Computed values

Q: What does harmonic transition-state theory on r2SCAN+rVV10//rev-vdW-DF2 give for AlHCl₂* dissociation to AlCl₂* + H* at the (111) surface of nickel (remark: the same calculation in rev-vdW-DF2 missed its lab check on barriers; the saddle is mainly another motion than the bond's breaking)?
A: The log₁₀ of the forward rate constant kf (s⁻¹) at 200 °C is 11.3, the log₁₀ of the forward rate constant kf (s⁻¹) at 300 °C is 11.6, the log₁₀ of the forward rate constant kf (s⁻¹) at 400 °C is 11.8, the log10 of the reverse rate coefficient in s⁻¹ per surface site at 300 °C, for unit coverages of the reacting species is 5.6 and the base-10 logarithm of the reactive sticking coefficient at 300 °C is 0.0.